| Crystal | Space group | Case | Functional | Remark | Electron effective mass [m_e] |
|---|---|---|---|---|---|
| orthorhombic ordered Ba₀.₅Sr₀.₅FCl | Imma | under uniaxial strain of +1% in the [010] direction, other dimensions fixed | r2SCAN+D4 | - | 0.58 |
| rosiaite-type calcium metaantimonate | - | - | DFT-PBE | - | 0.41 |
| orthorhombic Ca₃SO₆ | Cmcm | pressurized to 2 GPa | DFT-PBE | - | 0.60 |
| monoclinic Ga₆P₄SbAs | Pm | (001)-plane biaxial strain: -3.6%, cell clamped out of plane | DFT-PBEsol | doubtful: the gap is so narrow that the bands may be inverted | 0.26 |
| K4Na4SiGe3As8 | C2 | -2.4% biaxial strain in the (001) plane | DFT-PBE | - | 1.06 |
| cubic lithium bismuthide | - | (001) in-plane biaxial strain of -1.2% | DFT-PBE | - | 0.35 |
| trigonal TiSiC₂ | P3m1 | (0001) in-plane biaxial strain of +0.75% | PBE+D2 | - | 0.30 |
| monoclinic SnCdGe₂O₇ | C2 | (001)-plane biaxial strain: -2.4%, cell clamped out of plane | DFT-r2SCAN | - | 0.29 |
| Sc2InAlO6 | R3 | - | DFT (LDA) | - | 0.53 |
| rhombohedral Al₂ScGaO₆ | R3 | (0001) in-plane biaxial strain of -1.5% | DFT-PBEsol | - | 0.45 |
| triclinic ordered Zr₀.₂₅Ti₀.₇₅O₂ | P1 | - | GFN1-xTB (tight binding) | doubtful: it relaxed to a cell whose proportions differ from the given one's by over 8% | 1.94 |
| trigonal Lu₂Ge₂O₅ | P-3m1 | pressurized to 6 GPa | DFT-PBE | - | 0.35 |